Relaxed structures from a DFT study of Ni on Si's site in GeSi3 (P-4m2)

They can include metastable forms and reference structures, such as a clean host or a free molecule. Learned potentials proposed many of the starting structures, and made any amorphous part.

A periodic cell (Ge12NiSi35, charge +1, atomic moments summing to 0.6 μB), relaxed in r2SCAN with forces of up to 0.12 eV/Å left:
48
Lattice="-3.8855 -7.7711 -5.4926 3.8855 -7.7711 5.4926 -7.7711 3.8855 5.4926" pbc="T T T"
Si -5.864 -5.803 -2.738
Si -1.941 -7.726 -1.529
Si -1.968 -3.928 -1.526
Si -1.934 -11.658 -1.387
Si -5.83 -7.763 -1.429
Si -5.857 -3.847 -1.389
Ge -3.863 -7.743 -0.068
Ge -3.873 -3.893 -0.056
Ge 0.017 -15.502 0.026
Ge -7.757 -7.771 -0.017
Ge -7.793 -3.851 0.042
Si -3.883 -9.692 1.372
Si -0.02 -9.689 1.391
Si -7.75 -5.832 1.394
Si -3.878 -5.825 1.377
Si -0.018 -5.829 1.381
Si -3.866 -1.937 1.37
Si -0.008 -1.945 1.363
Si -7.816 -1.933 1.54
Si 0.052 -13.567 1.555
Si -5.819 -9.691 2.732
Si -1.959 -9.688 2.734
Si -9.709 -5.843 2.684
Si -5.813 -5.826 2.74
Si -1.951 -5.824 2.738
Ni -9.707 -1.935 2.739
Si -5.789 -1.945 2.739
Si -1.934 -1.938 2.716
Si -5.825 -11.621 4.105
Si -5.82 -7.769 4.104
Si -1.965 -7.766 4.102
Si 1.939 -7.736 4.121
Si -5.809 -3.885 4.083
Si -1.941 -3.875 4.067
Si -5.813 0.007 4.08
Ge -7.798 -3.865 5.417
Ge -7.8 -0.021 5.408
Ge -7.754 -7.763 5.512
Ge -3.903 -7.774 5.539
Ge -0.014 -7.752 5.489
Ge -3.871 -3.876 5.482
Ge -0.004 -3.869 5.474
Si -3.879 -5.806 6.904
Si -0.02 -5.804 6.892
Si -3.88 -1.935 6.89
Si -5.838 -5.791 8.205
Si -5.834 -1.932 8.204
Si -1.944 -5.807 8.254

A periodic cell (Ge12NiSi35, charge +2), relaxed in r2SCAN:
48
Lattice="-3.8855 -7.7711 -5.4926 3.8855 -7.7711 5.4926 -7.7711 3.8855 5.4926" pbc="T T T"
Ge -3.855 -7.777 -5.448
Si -5.714 -5.828 -2.797
Si -2.063 -5.849 -2.829
Si -1.934 -11.662 -1.377
Si -5.793 -7.778 -1.425
Si -1.983 -7.793 -1.419
Si -5.78 -3.883 -1.42
Si -1.984 -3.889 -1.425
Ge -3.888 -11.641 -0.005
Ge 0.008 -11.629 0.043
Ge -3.892 -7.777 0.011
Ge -7.747 -3.912 -0.028
Ge -3.882 -3.893 0.016
Ni -0.013 -13.593 1.323
Si -3.88 -9.715 1.416
Si -7.761 -5.841 1.391
Si -3.886 -5.84 1.417
Si -0.003 -5.83 1.425
Si -7.813 -1.953 1.372
Si -0.01 -1.979 1.426
Si -3.906 -1.941 1.405
Si 0.009 -9.676 1.459
Si -5.834 -9.708 2.746
Si -9.705 -5.837 2.727
Si -5.838 -5.826 2.75
Si -1.958 -1.954 2.744
Si -5.855 -1.95 2.742
Si -1.943 -9.697 2.761
Si -1.944 -5.826 2.754
Si -5.811 -11.644 4.095
Si -5.823 -7.78 4.109
Si -1.946 -7.758 4.109
Si 1.95 -7.737 4.131
Si -5.828 -3.888 4.088
Si -1.951 -3.887 4.099
Si -5.817 -0.003 4.074
Ge -7.783 -3.869 5.448
Ge -7.775 -0.032 5.433
Ge -3.887 -7.768 5.5
Ge -0.004 -7.775 5.5
Ge -3.89 -3.887 5.495
Ge -3.871 0.003 5.469
Si -3.867 -5.823 6.898
Si 0.05 -5.814 6.877
Si -3.875 -1.942 6.884
Si -1.918 -5.833 8.239
Si -5.812 -1.933 8.231
Si -5.796 -5.818 8.253

A periodic cell (Ge12NiSi35, charge +1, atomic moments summing to 0.6 μB), relaxed in r2SCAN:
48
Lattice="-3.8855 -7.7711 -5.4926 3.8855 -7.7711 5.4926 -7.7711 3.8855 5.4926" pbc="T T T"
Ge -3.87 -7.713 -5.416
Si -5.807 -5.83 -2.861
Si -5.81 -7.762 -1.455
Si -5.803 -3.902 -1.452
Si -1.93 -11.67 -1.361
Si -1.957 -7.772 -1.435
Si -1.959 -3.905 -1.439
Ge -7.751 -7.765 -0.022
Ge -3.89 -7.762 -0.025
Ge -7.738 -3.907 -0.022
Ge -3.886 -3.904 -0.023
Ge 0.005 -11.697 0.076
Ni -0.003 -13.597 1.447
Si -3.893 -9.705 1.388
Si -7.753 -5.84 1.398
Si -3.89 -5.838 1.4
Si 0.004 -5.831 1.421
Si -7.731 -1.952 1.386
Si -3.879 -1.951 1.377
Si 0.01 -1.955 1.43
Si -0.002 -9.704 1.452
Si -9.735 -1.958 2.62
Si -5.829 -9.709 2.749
Si -1.96 -9.701 2.744
Si -9.69 -5.838 2.746
Si -1.946 -5.826 2.742
Si -5.803 -1.952 2.739
Si -1.948 -1.951 2.731
Si 1.952 -9.702 2.773
Si -5.827 -5.836 2.76
Si -5.827 -11.633 4.122
Si -5.83 -7.79 4.126
Si -1.952 -7.762 4.092
Si 1.95 -7.738 4.142
Si -5.818 -3.891 4.09
Si -1.953 -3.885 4.086
Si -5.814 -0.004 4.077
Ge -7.767 -0.016 5.447
Ge -3.878 -7.768 5.507
Ge -0.019 -7.764 5.496
Ge -7.777 -3.881 5.458
Ge -3.885 -3.886 5.501
Ge -0.016 -3.878 5.487
Si -3.895 -5.823 6.908
Si -0.039 -5.813 6.895
Si -3.876 -1.939 6.888
Si -5.812 -1.934 8.24
Si -1.969 -5.821 8.258

A periodic cell (Ge24NiSi71, charge +1, atomic moments summing to 0.6 μB), relaxed in r2SCAN:
96
Lattice="7.7711 0 -10.9852 3.8855 11.6566 -5.4926 7.7711 3.8855 10.9852" pbc="T T T"
Si 13.638 11.695 -12.504
Si 9.707 7.772 -12.389
Si 9.713 11.659 -12.396
Ge 7.779 3.877 -10.968
Ge 11.654 7.773 -11.001
Ge 11.685 11.694 -11.046
Si 7.754 5.849 -9.601
Si 11.649 5.825 -9.583
Si 7.766 9.732 -9.588
Si 11.684 9.723 -9.617
Si 15.537 13.614 -9.598
Si 7.869 1.989 -9.478
Si 9.692 5.847 -8.268
Si 9.72 9.734 -8.273
Si 13.604 9.72 -8.257
Si 5.85 1.953 -8.229
Ni 9.741 1.953 -8.212
Si 9.637 3.848 -7.003
Si 5.805 3.898 -6.894
Si 5.82 7.777 -6.9
Si 9.713 7.782 -6.914
Si 13.594 7.775 -6.911
Si 5.832 11.664 -6.898
Si 9.726 11.658 -6.911
Si 13.607 11.659 -6.906
Ge 11.611 3.856 -5.564
Ge 7.748 3.892 -5.508
Ge 7.767 7.768 -5.509
Ge 11.65 7.768 -5.515
Ge 7.773 11.653 -5.5
Ge 11.66 11.657 -5.509
Ge 15.541 11.658 -5.499
Si 3.88 1.95 -4.095
Si 7.781 1.95 -4.11
Si 3.873 5.836 -4.089
Si 7.769 5.825 -4.09
Si 11.633 5.817 -4.125
Si 3.884 9.723 -4.089
Si 7.781 9.705 -4.101
Si 11.657 9.712 -4.104
Si 15.535 9.716 -4.098
Si 11.645 13.602 -4.11
Si 15.535 13.605 -4.098
Si 5.824 1.942 -2.757
Si 9.712 1.943 -2.756
Si 9.714 5.82 -2.758
Si 13.59 5.814 -2.767
Si 5.835 9.699 -2.764
Si 9.72 9.704 -2.758
Si 13.598 9.708 -2.753
Si 17.471 9.717 -2.752
Si 9.694 13.59 -2.753
Si 13.587 13.597 -2.758
Si 17.478 13.598 -2.754
Si 5.808 5.818 -2.747
Si 1.934 3.883 -1.409
Si 5.809 3.865 -1.392
Si 9.713 3.884 -1.408
Si 13.62 3.905 -1.382
Si 5.826 7.757 -1.404
Si 9.714 7.767 -1.41
Si 13.591 7.758 -1.407
Si 9.726 11.652 -1.412
Si 13.594 11.66 -1.413
Ge 0.047 0.041 0.048
Ge 3.836 3.858 0.035
Ge 7.761 3.885 -0.015
Ge 11.663 3.89 -0.008
Ge 7.768 7.766 -0.017
Ge 11.656 7.77 -0.008
Ge 7.775 11.673 -0.033
Ge 11.661 11.659 -0.005
Ge 15.532 11.677 -0.014
Si 7.778 5.828 1.391
Si 11.671 5.836 1.392
Si 7.768 9.715 1.379
Si 11.653 9.72 1.394
Si 11.65 13.609 1.396
Si 3.808 1.883 1.458
Si 5.831 5.832 2.729
Si 9.722 5.829 2.738
Si 9.71 9.722 2.729
Si 13.589 9.719 2.736
Si 9.719 13.611 2.745
Si 13.595 13.603 2.736
Si 5.813 3.884 4.07
Si 9.706 3.886 4.08
Si 9.701 7.776 4.079
Si 9.711 11.664 4.082
Ge 7.761 3.887 5.477
Ge 11.649 3.895 5.481
Ge 7.76 7.773 5.48
Ge 11.635 7.781 5.491
Ge 11.651 11.661 5.486
Si 7.763 5.831 6.883
Si 9.704 5.828 8.228

A periodic cell (Ge24NiSi71), relaxed in r2SCAN with forces of up to 0.12 eV/Å left:
96
Lattice="7.7711 0 -10.9852 3.8855 11.6566 -5.4926 7.7711 3.8855 10.9852" pbc="T T T"
Si 9.712 7.782 -12.407
Si 9.73 11.676 -12.412
Ge 11.732 11.695 -11.092
Ge 7.767 3.888 -10.973
Ge 11.654 7.766 -11.002
Ge 7.82 0.078 -10.91
Si 11.644 5.812 -9.6
Si 7.758 5.862 -9.613
Si 7.766 9.734 -9.603
Si 11.679 9.741 -9.639
Si 15.538 13.604 -9.625
Si 7.922 2.038 -9.441
Si 9.695 5.91 -8.269
Si 13.6 9.712 -8.266
Si 9.723 9.756 -8.281
Si 5.862 1.973 -8.243
Ni 9.743 1.973 -8.109
Si 9.585 3.924 -7.056
Si 5.804 3.905 -6.895
Si 5.821 7.781 -6.914
Si 9.718 7.823 -6.922
Si 13.595 7.764 -6.921
Si 5.826 11.662 -6.893
Si 9.718 11.669 -6.914
Si 13.605 11.655 -6.922
Ge 11.576 3.848 -5.601
Ge 7.754 3.915 -5.509
Ge 7.771 7.762 -5.521
Ge 11.655 7.764 -5.516
Ge 7.775 11.645 -5.495
Ge 11.663 11.647 -5.516
Ge 15.542 11.657 -5.509
Si 3.878 1.948 -4.106
Si 7.784 1.948 -4.137
Si 3.873 5.839 -4.099
Si 7.755 5.833 -4.088
Si 11.629 5.796 -4.144
Si 3.896 9.726 -4.104
Si 7.781 9.685 -4.117
Si 11.664 9.703 -4.107
Si 15.542 9.712 -4.104
Si 11.641 13.586 -4.115
Si 15.54 13.598 -4.105
Si 5.832 1.941 -2.773
Si 9.717 1.942 -2.775
Si 9.71 5.819 -2.766
Si 13.585 5.814 -2.775
Si 5.847 9.645 -2.769
Si 9.72 9.704 -2.767
Si 13.604 9.713 -2.757
Si 17.478 9.716 -2.75
Si 9.689 13.572 -2.759
Si 13.587 13.604 -2.768
Si 17.49 13.613 -2.764
Si 5.804 5.799 -2.741
Si 5.933 11.652 -1.587
Si 1.935 3.884 -1.402
Si 5.798 3.85 -1.387
Si 9.718 3.878 -1.421
Si 13.631 3.909 -1.381
Si 5.829 7.73 -1.408
Si 9.719 7.763 -1.424
Si 13.591 7.759 -1.42
Si 9.736 11.641 -1.411
Si 13.596 11.665 -1.427
Ge 7.766 3.873 -0.018
Ge 11.665 3.888 -0.009
Ge 7.777 7.754 -0.018
Ge 11.655 7.769 -0.013
Ge 7.781 11.641 -0.031
Ge 11.67 11.653 -0.006
Ge 15.534 11.683 -0.029
Ge 3.834 3.804 0.062
Si 7.774 5.815 1.385
Si 11.678 5.832 1.389
Si 7.771 9.698 1.38
Si 11.655 9.711 1.391
Si 11.656 13.604 1.385
Si 3.756 1.829 1.516
Si 5.822 5.819 2.724
Si 9.722 5.833 2.73
Si 9.709 9.717 2.725
Si 13.595 9.724 2.731
Si 9.719 13.621 2.735
Si 13.595 13.614 2.735
Si 5.805 3.869 4.059
Si 9.708 3.889 4.068
Si 9.7 7.775 4.072
Si 9.708 11.664 4.065
Ge 7.756 3.886 5.471
Ge 11.66 3.899 5.468
Ge 7.76 7.77 5.478
Ge 11.63 7.783 5.485
Ge 11.649 11.671 5.474
Si 7.764 5.824 6.879
Si 9.708 5.83 8.231

A periodic cell (Ge24NiSi71, charge -1, atomic moments summing to 0.6 μB), relaxed in r2SCAN with forces of up to 0.10 eV/Å left:
96
Lattice="7.7711 0 -10.9852 3.8855 11.6566 -5.4926 7.7711 3.8855 10.9852" pbc="T T T"
Si 9.707 5.807 -13.694
Si 9.725 9.713 -13.728
Si 13.622 11.783 -12.593
Si 9.713 7.77 -12.38
Si 9.705 11.659 -12.386
Ge 11.717 11.678 -11.077
Ge 7.768 7.772 -10.975
Ge 11.667 7.766 -10.992
Ge 7.769 0.052 -10.915
Ge 7.754 3.835 -10.929
Si 7.759 5.821 -9.585
Si 11.644 5.819 -9.588
Si 7.76 9.718 -9.567
Si 11.668 9.738 -9.622
Si 15.546 13.597 -9.621
Si 7.731 1.954 -9.392
Ni 9.711 1.949 -8.4
Si 9.722 9.729 -8.253
Si 13.605 9.716 -8.268
Si 9.704 5.824 -8.25
Si 5.825 9.732 -8.202
Si 9.702 3.764 -7.086
Si 5.81 3.878 -6.885
Si 5.821 7.767 -6.89
Si 9.718 7.774 -6.914
Si 13.602 7.772 -6.914
Si 9.709 11.667 -6.892
Si 13.611 11.654 -6.918
Si 5.827 11.679 -6.84
Ge 7.816 3.86 -5.567
Ge 11.605 3.856 -5.578
Ge 3.881 0 -5.483
Ge 7.778 7.765 -5.503
Ge 11.659 7.768 -5.51
Ge 15.545 11.65 -5.495
Ge 11.671 11.652 -5.511
Ge 7.783 11.694 -5.44
Si 3.874 1.944 -4.08
Si 7.777 1.934 -4.133
Si 3.869 5.824 -4.073
Si 7.778 5.799 -4.127
Si 11.648 5.8 -4.137
Si 3.892 9.716 -4.09
Si 7.781 9.707 -4.101
Si 11.667 9.709 -4.1
Si 15.547 9.707 -4.08
Si 11.723 13.596 -4.11
Si 15.567 13.596 -4.095
Si 5.839 1.938 -2.764
Si 9.717 1.938 -2.778
Si 5.833 5.808 -2.759
Si 9.716 5.817 -2.775
Si 13.583 5.817 -2.763
Si 5.84 9.717 -2.761
Si 9.724 9.715 -2.757
Si 9.82 13.593 -2.75
Si 1.937 1.944 -2.723
Si 13.602 9.704 -2.739
Si 13.637 13.598 -2.749
Si 5.812 3.866 -1.396
Si 9.716 3.877 -1.427
Si 13.613 3.894 -1.39
Si 5.832 7.764 -1.424
Si 9.712 7.765 -1.427
Si 13.599 7.752 -1.398
Si 9.739 11.657 -1.402
Si 13.606 11.655 -1.402
Si 1.938 3.862 -1.344
Ge 7.734 11.676 -0.083
Ge 7.774 3.882 -0.019
Ge 11.651 3.882 -0.011
Ge 7.769 7.765 -0.019
Ge 11.643 7.766 -0.012
Ge 11.668 11.653 0.011
Ge 3.884 3.823 0.069
Si 7.748 5.823 1.391
Si 11.59 5.825 1.39
Si 7.764 9.732 1.354
Si 11.655 9.706 1.403
Si 11.663 13.6 1.419
Si 3.918 1.914 1.597
Si 5.814 5.822 2.738
Si 9.672 5.829 2.744
Si 13.491 5.828 2.749
Si 9.698 9.719 2.725
Si 9.707 13.608 2.744
Si 13.591 9.706 2.753
Si 5.838 3.877 4.085
Si 9.712 3.885 4.091
Si 9.7 7.778 4.082
Si 9.712 11.656 4.08
Ge 7.771 3.882 5.5
Ge 7.764 7.77 5.494
Ge 11.639 7.775 5.5
Ge 11.647 11.653 5.499
Si 7.772 5.825 6.902

A periodic cell (Ge12NiSi35, charge +1, net moment 1 μB), relaxed in HSE06 with forces of up to 0.12 eV/Å left:
48
Lattice="-3.8855 -7.7711 -5.4926 3.8855 -7.7711 5.4926 -7.7711 3.8855 5.4926" pbc="T T T"
Si -5.882 -5.804 -2.738
Si -1.944 -7.744 -1.516
Si -1.968 -3.912 -1.516
Si -1.937 -11.66 -1.382
Si -5.835 -7.761 -1.428
Si -5.862 -3.85 -1.39
Ge -3.871 -7.741 -0.066
Ge -3.88 -3.894 -0.056
Ge -7.798 -3.843 0.042
Si -3.875 -9.692 1.371
Si -0.026 -9.695 1.384
Si -7.749 -5.828 1.383
Si -3.884 -5.823 1.374
Si -0.02 -5.828 1.38
Si -3.85 -1.937 1.367
Si -0.008 -1.94 1.356
Si -7.798 -1.931 1.549
Si 0.036 -13.565 1.562
Si -5.813 -9.688 2.733
Si -1.957 -9.686 2.741
Si -9.708 -5.847 2.674
Si -5.818 -5.822 2.739
Si -1.956 -5.821 2.736
Ni -9.707 -1.935 2.744
Si -5.773 -1.949 2.741
Si -1.926 -1.939 2.723
Si -5.822 -11.622 4.097
Si -5.817 -7.765 4.102
Si -1.962 -7.761 4.103
Si 1.947 -7.734 4.124
Si -5.806 -3.886 4.086
Si -1.943 -3.878 4.071
Si -5.809 0.005 4.077
Ge -7.794 -3.863 5.419
Ge -7.795 -0.023 5.408
Ge -7.746 -11.61 5.519
Ge -7.752 -7.768 5.51
Ge -3.902 -7.783 5.537
Ge -0.01 -7.756 5.487
Ge -3.872 -3.874 5.488
Ge -0.008 -3.868 5.477
Ge -3.875 -0.003 5.481
Si -3.881 -5.813 6.894
Si -0.031 -5.808 6.884
Si -3.877 -1.937 6.894
Si -5.84 -5.786 8.194
Si -5.835 -1.93 8.203
Si -1.952 -5.811 8.251

A periodic cell (Ge12NiSi35, charge -4), relaxed in HSE06:
48
Lattice="-3.8855 -7.7711 -5.4926 3.8855 -7.7711 5.4926 -7.7711 3.8855 5.4926" pbc="T T T"
Si -5.756 -5.837 -2.809
Si -1.926 -9.674 -2.664
Si -1.918 -7.612 -1.53
Si -1.914 -4.047 -1.528
Si -1.917 -11.651 -1.411
Si -5.787 -7.748 -1.396
Si -5.796 -3.922 -1.405
Ge -0.017 -15.489 0.04
Ge -3.868 -11.668 0.014
Ge -0.011 -11.732 0.05
Ge -3.796 -7.796 -0.022
Ge -0.059 -7.804 -0.016
Ge -7.756 -7.748 0.004
Ge -3.801 -3.864 -0.031
Ge -7.718 -3.819 0.046
Ge -0.06 -3.837 -0.005
Si 0.025 -5.82 1.35
Si -3.886 -9.716 1.42
Si 0.029 -9.739 1.406
Si -7.772 -5.804 1.421
Si -3.871 -5.826 1.371
Si -3.877 -1.948 1.43
Si 0.055 -1.918 1.422
Si 0.198 -13.621 1.524
Si -7.92 -1.939 1.551
Si -1.911 -5.823 2.726
Si 1.939 -5.828 2.745
Si -5.852 -1.922 2.711
Si -1.911 -1.919 2.749
Si 1.927 -9.756 2.819
Si -5.819 -9.727 2.785
Si -1.92 -9.734 2.755
Si -5.803 -5.831 2.761
Ni -9.697 -1.945 2.752
Si -5.817 -11.673 4.144
Si -5.82 -7.768 4.132
Si -1.938 -7.762 4.08
Si 1.959 -7.785 4.073
Si -5.846 -3.863 4.09
Si -1.93 -3.88 4.088
Si -5.85 -0.005 4.109
Ge -3.849 -7.833 5.54
Ge 0.014 -7.776 5.498
Ge -3.889 -3.898 5.503
Si -3.914 -5.851 6.914
Si -0.001 -5.842 6.921
Si -3.869 -1.938 6.9
Si -1.953 -5.825 8.26

A periodic cell (Ge12NiSi35, charge -3, net moment 1 μB), relaxed in HSE06 with forces of up to 0.16 eV/Å left:
48
Lattice="-3.8855 -7.7711 -5.4926 3.8855 -7.7711 5.4926 -7.7711 3.8855 5.4926" pbc="T T T"
Si -5.814 -5.844 -2.809
Si -1.938 -9.631 -2.689
Si -1.929 -7.572 -1.468
Si -1.944 -4.122 -1.492
Si -1.946 -11.631 -1.427
Si -5.805 -7.752 -1.396
Si -5.808 -3.928 -1.413
Ge -0.028 -15.498 0.022
Ge -0.039 -11.715 0.018
Ge -7.772 -7.754 0.003
Ge -3.828 -7.796 -0.004
Ge -0.049 -7.804 0.004
Ge -3.831 -3.875 -0.019
Ge -0.064 -3.853 -0.009
Ge -7.73 -3.836 0.02
Si 0.017 -9.752 1.397
Si -3.898 -9.724 1.423
Si -7.784 -5.802 1.409
Si -3.896 -5.83 1.386
Si 0.018 -5.824 1.365
Si -3.866 -1.951 1.423
Si 0.041 -1.917 1.402
Si 0.103 -13.601 1.49
Si -7.866 -1.945 1.507
Si -1.929 -5.821 2.723
Si 1.931 -5.834 2.749
Ni -9.716 -1.974 2.669
Si -5.832 -1.933 2.712
Si -1.91 -1.926 2.749
Si 1.918 -9.818 2.806
Si -5.835 -9.727 2.782
Si -1.929 -9.738 2.751
Si -5.829 -5.834 2.761
Si -5.829 -11.676 4.13
Si -5.832 -7.772 4.127
Si -1.94 -7.764 4.068
Si 1.949 -7.813 4.071
Si -5.856 -3.87 4.091
Si -1.948 -3.884 4.087
Si -5.856 -0.013 4.103
Ge -3.853 -7.828 5.513
Ge 0.003 -7.785 5.492
Ge -3.904 -3.902 5.503
Ge -0.001 -3.893 5.5
Si -3.933 -5.863 6.901
Si -0.034 -5.843 6.907
Si -3.885 -1.942 6.896
Si -1.983 -5.835 8.25

A periodic cell (Ge12NiSi35, charge -2), relaxed in HSE06 with forces of up to 0.13 eV/Å left:
48
Lattice="-3.8855 -7.7711 -5.4926 3.8855 -7.7711 5.4926 -7.7711 3.8855 5.4926" pbc="T T T"
Si -5.826 -5.843 -2.817
Si -1.956 -11.575 -1.439
Si -5.813 -7.744 -1.4
Si -1.904 -7.474 -1.417
Si -1.98 -4.179 -1.4
Si -5.807 -3.923 -1.434
Ge -0.014 -15.494 0.001
Ge -0.046 -11.695 -0.011
Ge -3.886 -11.648 0.001
Ge -7.777 -7.758 0
Ge -3.838 -7.755 -0.007
Ge -0.012 -7.775 0.019
Ge -3.875 -3.873 0.014
Ge -0.046 -3.87 -0.003
Ge -7.723 -3.849 -0.014
Si 0.006 -9.753 1.382
Si -3.888 -9.705 1.405
Si -7.769 -5.795 1.394
Si -3.908 -5.822 1.418
Si 0.024 -5.817 1.404
Si -3.859 -1.927 1.422
Si 0.029 -1.902 1.388
Si 0.076 -13.58 1.472
Si -7.85 -1.978 1.489
Ni -9.721 -1.936 2.645
Si -1.929 -9.726 2.74
Si -1.936 -5.816 2.739
Si -5.826 -1.935 2.703
Si -1.909 -1.922 2.749
Si 1.919 -9.884 2.771
Si -5.83 -9.718 2.76
Si -5.839 -5.825 2.776
Si 1.94 -5.824 2.765
Si -9.701 -5.659 2.757
Si -5.82 -11.668 4.109
Si -5.836 -7.777 4.117
Si -1.945 -7.768 4.073
Si 1.956 -7.843 4.07
Si -5.838 -3.86 4.093
Si -1.948 -3.878 4.092
Si -5.851 -0.014 4.092
Ge -3.866 -7.837 5.506
Ge 0.008 -7.777 5.48
Ge -3.9 -3.904 5.51
Si -3.921 -5.878 6.895
Si -0.033 -5.834 6.894
Si -3.891 -1.942 6.896
Si -1.978 -5.835 8.243

A periodic cell (Ge12NiSi35, net moment 2 μB), relaxed in HSE06 with forces of up to 0.13 eV/Å left:
48
Lattice="-3.8855 -7.7711 -5.4926 3.8855 -7.7711 5.4926 -7.7711 3.8855 5.4926" pbc="T T T"
Si -5.816 -5.831 -2.77
Si -1.946 -11.634 -1.398
Si -5.827 -7.757 -1.405
Si -1.946 -7.665 -1.412
Si -1.958 -3.997 -1.415
Si -5.833 -3.892 -1.406
Ge -0.001 -11.668 -0.002
Ge -3.88 -7.767 -0.004
Ge -0.01 -7.771 -0.009
Ge -7.773 -3.861 0.003
Ge -3.886 -3.889 -0.007
Si -3.881 -9.719 1.405
Si -0.003 -9.732 1.396
Si -7.77 -5.815 1.389
Si -3.899 -5.827 1.406
Si 0.001 -5.83 1.403
Si -3.878 -1.937 1.407
Si -0.001 -1.925 1.394
Si 0.087 -13.585 1.48
Si -7.848 -1.938 1.469
Si -5.826 -9.71 2.75
Si -1.938 -9.714 2.748
Si -9.71 -5.77 2.726
Si -1.948 -5.822 2.741
Ni -9.706 -1.946 2.742
Si -5.839 -1.946 2.73
Si -1.935 -1.936 2.748
Si -5.838 -5.823 2.753
Si -5.827 -11.659 4.092
Si -5.826 -7.769 4.096
Si -1.942 -7.769 4.085
Si 1.948 -7.791 4.101
Si -5.831 -3.878 4.091
Si -1.944 -3.885 4.088
Si -5.828 -0.004 4.084
Ge -7.764 -11.637 5.498
Ge -3.882 -7.791 5.497
Ge 0 -7.776 5.49
Ge -3.888 -3.884 5.494
Ge -0.003 -3.883 5.493
Ge -7.782 -0.005 5.472
Ge -3.887 0.001 5.488
Si -3.89 -5.841 6.885
Si -0.004 -5.831 6.893
Si -3.884 -1.942 6.896
Si -5.83 -5.889 8.226
Si -1.95 -5.832 8.235
Si -5.83 -1.94 8.233

A periodic cell (Ge12NiSi35, charge -1, net moment 3 μB), relaxed in HSE06:
48
Lattice="-3.8855 -7.7711 -5.4926 3.8855 -7.7711 5.4926 -7.7711 3.8855 5.4926" pbc="T T T"
Ge -3.887 -7.749 -5.472
Si -5.797 -5.825 -2.77
Ni -1.936 -5.82 -2.685
Si -1.946 -7.739 -1.454
Si -1.932 -11.661 -1.4
Si -5.822 -7.76 -1.411
Si -5.833 -3.891 -1.402
Si -1.944 -3.909 -1.445
Ge 0.001 -11.685 0.023
Ge -3.867 -7.776 -0.014
Ge -0.026 -7.78 -0.019
Ge -7.77 -3.858 0.019
Ge -3.871 -3.878 -0.015
Ge -0.023 -3.871 -0.016
Si -3.894 -9.715 1.399
Si 0 -9.722 1.394
Si -7.771 -5.823 1.396
Si -3.882 -5.827 1.386
Si -0.002 -5.827 1.379
Si -3.895 -1.941 1.403
Si 0.006 -1.933 1.4
Si 0.112 -13.606 1.481
Si -7.871 -1.941 1.471
Si -1.945 -9.717 2.745
Si 1.938 -9.714 2.746
Si -9.712 -5.826 2.747
Si -5.824 -5.83 2.746
Si -1.939 -5.828 2.741
Si 1.935 -5.828 2.737
Si -5.858 -1.938 2.725
Si -1.942 -1.935 2.742
Si -5.834 -9.717 2.754
Si -5.831 -11.66 4.103
Si -5.83 -7.771 4.098
Si -1.95 -7.772 4.089
Si 1.95 -7.768 4.093
Si -5.838 -3.877 4.08
Si -1.942 -3.883 4.083
Si -5.839 -0.003 4.084
Ge -3.886 -7.795 5.512
Ge 0 -7.771 5.492
Ge -3.891 -3.887 5.488
Ge 0.003 -3.888 5.493
Ge -3.887 0.007 5.483
Si -3.89 -5.833 6.889
Si 0.007 -5.831 6.898
Si -3.886 -1.939 6.886
Si -1.944 -5.825 8.24

A periodic cell (Ge12NiSi35, charge -4), relaxed in DD-RSH-CAM:
48
Lattice="-3.8855 -7.7711 -5.4926 3.8855 -7.7711 5.4926 -7.7711 3.8855 5.4926" pbc="T T T"
Si -5.752 -5.838 -2.816
Si -1.928 -9.673 -2.656
Si -1.916 -7.611 -1.532
Si -1.911 -4.048 -1.533
Si -1.917 -11.654 -1.415
Si -5.788 -7.746 -1.403
Si -5.797 -3.925 -1.412
Ge -0.018 -15.491 0.038
Ge -3.867 -11.671 0.015
Ge -3.795 -7.796 -0.025
Ge -0.058 -7.805 -0.016
Ge -7.756 -7.746 0.004
Ge -3.8 -3.864 -0.036
Ge -7.716 -3.818 0.05
Ge -0.06 -3.833 -0.004
Ge -0.01 -11.734 0.05
Si -3.887 -9.716 1.422
Si 0.022 -9.74 1.412
Si -7.776 -5.803 1.43
Si -3.869 -5.825 1.374
Si 0.028 -5.818 1.351
Si -3.877 -1.95 1.435
Si 0.054 -1.916 1.432
Si 0.202 -13.625 1.526
Si -7.918 -1.938 1.556
Si -1.908 -5.823 2.724
Si -5.851 -1.921 2.71
Si 1.918 -9.758 2.824
Si -5.817 -9.726 2.787
Si -1.925 -9.734 2.757
Si -5.802 -5.831 2.759
Ni -9.694 -1.946 2.752
Si -1.912 -1.919 2.751
Si -5.815 -11.674 4.14
Si -5.817 -7.767 4.128
Si -1.938 -7.761 4.075
Si 1.957 -7.783 4.065
Si -5.846 -3.863 4.083
Si -1.93 -3.881 4.083
Si -5.85 -0.003 4.103
Ge -3.847 -7.833 5.544
Ge 0.014 -7.777 5.499
Ge -3.89 -3.9 5.504
Si -3.922 -5.851 6.924
Si -0.002 -5.844 6.928
Si -3.865 -1.938 6.902
Si -5.829 -1.941 8.232
Si -1.957 -5.824 8.259
